Calculated properties

Within transition-state theory on r2SCAN+rVV10, a single Co adatom on Al(111) under 3% of biaxial compression (remark: not checked against measurements; the adatom is metastable, as it's lower once it enters or rearranges the surface; functionals disagree on its spin) is found to have a jump rate per path along the easiest diffusion direction at 25 °C of 3.1e+10 s⁻¹ and a jump rate per path along the easiest diffusion direction at 100 °C of 8.2e+10 s⁻¹.
A pair of nitrogen and oxygen interstitials in cubic cobalt metal in Fm-3m (108 atoms in the defect-free supercell) was studied in r²SCAN, where its N–O distance in the lowest-energy configuration found equals 2.54 angstrom.